* aqueous [WO2F2(H2O)2], distorted octahedral, singlet: ωB97M-V/SMD//B3LYP-D4 with no outer waters intrinsic atomic orbital (IAO) charge of the W atom 2.15 e, mean IAO charge of the coordinated fluorine atoms -0.55 e, mean intrinsic atomic orbital (IAO) charge per oxo group -0.68 e, IAO group charge averaged over the water ligands 0.16 e, highest IAO charge on any H atom 0.445 e
* zincblende aluminum phosphide (space group F-43m), titanium dopant on an aluminum site, defect charge +1, concentration 1e20 cm⁻³, carrier-phonon scattering not included: HSE06 (partly with r²SCAN force constants) + T-matrix and Boltzmann transport (remark: the same calculation in r2SCAN missed its lab check on dopants that give free carriers; the defect's scattering is probably a little low) κ_L reduction at room temperature 43 %, excess thermal resistivity at room temperature 7.3 m K/kW
* carbon (space group Fd-3m), nitrogen substitutional: G0W0@r²SCAN + r²SCAN relaxation energies (remark: the host's gap may be too narrow; not converged with the cell's size; not checked against measurements) (+/0) defect level above the top of the valence band 3.84 eV, (0/-) defect level above the top of the valence band 4.97 eV [expt.: C (diamond, Fd-3m): defect level below the conduction band 1.7 eV (for N, deep donor)]
* oxygen-vacancy–chlorine complex near the amorphous SiO2/amorphous InGaZnO4 interface (model no. 2), d_int = 3.2 Å (in a-InGaZnO4, from interface #1): HSE06 (remark: one site in one model; a nearby site is lower; a lower state of another sort isn't counted; a lower structure may be missing; not checked against measurements) energy change on passivation, atoms exchanged with Cl2 molecules, Fermi level at midgap of amorphous InGaZnO4 (negative if exothermic) -1.35 eV, E_reaction (passivation by HCl, −1/2 H2) at E_F = E_midgap of a-InGaZnO4, negative for exothermic -0.37 eV
* amorphous SiO2 surface bearing 4.1 OH groups per nm², reaction O-H* + HfI4 → O-HfI3* + HI at a full inhibitor layer of trimethoxy(propyl)silane (bound by Si(nPr)(OMe)3 + H* → SiC5H13O2* + CH4O; 2.8 per nm²), simulation cell cross-section 1.45 nm²: optB88-vdW//r²SCAN+rVV10 (remark: not checked against measurements; one patch of a glass that a learned potential made; the slab has a lower form) E_TS relative to the separated reactants 1.31 eV, transition-state energy relative to the adsorbed state 1.98 eV, transition-state energy difference between the inhibited and uninhibited surfaces (inhibited − uninhibited, each at its best site) 2.17 eV, E(adsorbed products) − E(separated reactants) 1.30 eV, overall reaction energy, separated reactants to separated products 0.68 eV
* SrCu2Si2 (space group I4/mmm): TASK (remark: not checked against measurements) (ρ₀λ)_a, constant mean free path 13.8 ×10⁻¹⁶ Ω m², product of bulk resistivity and electron mean free path for current along c, with constant mean free path 10.5 ×10⁻¹⁶ Ω m², orientation-averaged ρ₀λ figure of merit in the constant-mean-free-path approximation 12.5 ×10⁻¹⁶ Ω m²
* reaction IrClBr(g) + e⁻ → IrBr⁺(g) + Cl⁻(g) + e⁻: r²SCAN-D4//ωB97X-D3(BJ) (remark: not checked against measurements) thermodynamic energy threshold E_thr at 0 K 9.38 eV
* otherwise H-covered Si(111), band of the bend of SiH bonded to three Si (4 modes per cell) at the reacting site before the step SiH2Cl2(g) → SiHCl2* + H* (at two neighbouring top atoms (bare Si and bare Si)), 1.2 nm² cell: PBEsol intensity-weighted mean harmonic frequency 590 cm^-1
* the reaction CHNH2* → CNH2* + H* on Si-terminated tetragonal MoSi2(112): optB88-vdW//rev-vdW-DF2 (remark: the same calculation in rev-vdW-DF2 missed its lab check; the surface itself rearranges) E_a from the adsorbed reactant 0.97 eV
* one excess K atom in hydrogenated a-Si with 10% H, charge state +1, averaged over cells: HSE06 on r²SCAN geometries (remark: not checked against measurements; a learned potential made the glass; an electronic state is unsure; a saddle is unconfirmed; a lower path may be missing) diffusion barrier for 10 Å of travel starting at the global-minimum site 3.50 eV
* adsorbate-free TiN(100) versus a-Si3N4 with coverages of 4.3 NH2 nm⁻² and 4.3 NH nm⁻², initial uptake of tricarbonyl(trimethylenemethane)ruthenium after the inhibitor N,N-dimethylaniline (100 Pa; a layer with a one-molecule gap in each cell wherever it stays), at 10 Pa precursor: transition-state theory on optB88-vdW//r²SCAN+rVV10 (no better than guessing on published processes) (remark: r2SCAN+rVV10 missed its lab check on sticking probabilities; first steps on ideal surfaces, not a film's selectivity; one patch of a glass that a learned potential made; the limits are for a further step that takes 1 s or no time; the slab has a lower form; this approach missed its lab check on selectivity) lower bound on log10 of the TiN(100):Si3N4 uptake-rate ratio at 150 °C 5.0, lower bound on log10 of the TiN(100):Si3N4 uptake-rate ratio at 250 °C 1.6, lower bound on log10 of the TiN(100):Si3N4 uptake-rate ratio at 350 °C -0.8, upper estimate of the log10 relative uptake rate, TiN (100) versus Si3N4, at 150 °C 11.7, upper estimate of the log10 relative uptake rate, TiN (100) versus Si3N4, at 250 °C 11.2, upper estimate of the log10 relative uptake rate, TiN (100) versus Si3N4, at 350 °C 9.0
* the gas-phase dissociation Rh(hfac)(cod) → Rh(cod) + hfac, cod: 1,5-cyclooctadiene, hfac: hexafluoroacetylacetonato: ωB97M-V//ωB97X-D3(BJ) (remark: not checked against measurements) bond cleavage energy at 0 K 4.70 eV
* clean Au(111) surface, surface Au atom (bonded to 9 Au; level with the surface's top heavy atom; one of 16 alike): r²SCAN on r²SCAN+rVV10 geometries (remark: the real surface's full reconstruction is left out) Bader atomic charge q(Au) in the electronic ground state -0.03 e, Bader charge of Au with the core hole (hole charge included) 0.28 e
* Cl dopant at the O site of amorphous In-Ga-O with cation ratio In:Ga = 3:1, on a fourfold O site with Ga (1.89, 1.98 Å) and In (2.15, 2.45 Å) neighbors in the pristine host, Fermi energy at the conduction band edge, with respect to ½Cl2 and ½O2: r2SCAN (remark: a learned potential made the glass; not checked against measurements; one site in one model; in a larger cell the conduction band may take its electrons; the ion has left its site, so it's more like an interstitial near a neutral vacancy; includes a lasting rearrangement of the glass) formation energy of the defect in the -1 charge state 5.33 eV
* unsupported (10-10) nanosheet of 6 cation layers taken from the wurtzite polymorph of ZnO (P6_3mc), (2×1) surface cell, 2 × (O → NH) substitution per face per 34 Å²: r²SCAN+rVV10 (remark: not checked against measurements) average Bader charge per cation in cation layer 1 from each surface, both sides averaged 1.16 e, average Bader charge per cation in cation layer 2 from each surface, both sides averaged 1.26 e, average Bader charge per cation in cation layer 3 from each surface, both sides averaged 1.27 e
* N dopant at the O site of amorphous In-Ga-O with cation ratio In:Ga = 1:2, average of 5 sites where the defect anion has 2 In and 1 Ga neighbors, Fermi level at the CBM, relative to ½N2 and ½O2: HSE06 (remark: a learned potential made the glass; not checked against measurements, and a related check on crystals missed; a single hole may be bound too weakly) formation energy of the defect in the 0 charge state 4.80 eV
* InGaZnO4 in a low-density amorphous state at 5.24 g/cm³, O atom (bonded to 2 Ga and 1 Zn; 1.83 Å from the defect) at interstitial H (charge +1; as a hydroxyl; nearest metals In at 2.6 Å, Zn at 2.6 Å, Ga at 2.7 Å, In at 2.8 Å and Zn at 2.8 Å): r2SCAN (remark: not checked against measurements; a learned potential made the glass; without the cell's charged background, about 0.2 eV higher per unit of positive charge; with the core hole its sign may differ) O 1s XPS binding energy shift (initial-state approximation) referenced to the mean of all O sites in the defect-free film 0.30 eV, initial-state O 1s core-level binding energy shift relative to the same atom in the defect-free structure 0.56 eV
* Mo_Al defect 5.5 Å beneath the Al-terminated (110) surface of γ-TiAl, indices given with respect to the four-atom unit cell: r²SCAN+rVV10 on rescaled rev-vdW-DF2 geometries (remark: the same calculation in rev-vdW-DF2 missed its lab check on pure metals; the slab may have a lower magnetic state) substitution energy E_sub (Mo on the Al site, elemental solid reference states) 0.86 eV
* O vacancy near the interface between amorphous Al2O3 and bixbyite In2O3(001), Al2O3 on top, 0.1 Å into the bixbyite In2O3 from interface 2, total charge +1, reaction: H in the O vacancy → the vacancy + H on a nearby anion: HISS + transition-state theory with a kT/h prefactor (remark: one path at one site in one model; may include a change elsewhere in the stack; not checked against measurements) base-10 logarithm of the zero-point-corrected forward rate in s⁻¹ at 125 °C -7.5, base-10 logarithm of the zero-point-corrected forward rate in s⁻¹ at 400 °C 1.1, log10(k_rev/s⁻¹) with zero-point energy correction at 125 °C -11.5, log10(k_rev/s⁻¹) with zero-point energy correction at 400 °C -1.3
* the gas-phase dissociative ionization e⁻ + GaCl2(OH) → GaCl2⁺ + OH + 2 e⁻: CCSD(T)//ωB97X-D3(BJ) (remark: not checked against measurements) thermodynamic energy threshold E_thr at 0 K 12.47 eV
* gas-phase reaction Lu(NMe2)3 → LuH(NMe2)2 + MeN=CH2: ωB97M-V//PBE0-D3(BJ) (remark: not checked against measurements; the saddle lies below the separated products) one-step activation enthalpy at 298 K 96.6 kJ/mol, Gibbs free energy of activation at 298 K and 1 bar (one step) 96 kJ/mol, Gibbs free energy of activation at 500 K and 1 bar (one step) 97 kJ/mol, Gibbs free energy of activation at 700 K and 1 bar (one step) 97 kJ/mol
* cyclo[CH(O)CHCHCHCHCH](ads) + O(ads) → cyclo[CCHCH(O)CHCHCH](ads) + OH(ads) on Ir(111): r²SCAN+rVV10//rev-vdW-DF2 (remark: not checked against measurements) ΔE of reaction with adsorbates at infinite separation 0.79 eV
* non-crystalline In–Ga–Zn oxide with [In]:[Ga]:[Zn] = 1:3:6, In atom (bonded to 5 O; 2.68 Å from the defect) at interstitial H (charge +1; as a hydroxyl; nearest metals Zn at 2.5 Å, Zn at 2.5 Å, In at 2.7 Å, Ga at 2.9 Å and Zn at 3.0 Å): LAK on r²SCAN geometries (remark: such values missed their lab check, which had only other elements; a learned potential made the glass; the structure isn't a minimum in HSE06) ¹¹⁵In NQCC (C_Q) 161 MHz
* dissociation of adsorbed MoOF into adsorbed MoF and O on C-precovered Mo(110) (8.9 C atoms per nm²), cell cross-section 1.12 nm^2: RPBE//rev-vdW-DF2 (remark: the layer has a lower arrangement that the search missed; the surface itself rearranges; the layer rearranges into a higher form than its reference, and a lower one may exist; may include a further rebuilding of the surface; the top lies below the separated reactants or products) TS energy shift, covered minus clean surface, gas-referenced -1.12 eV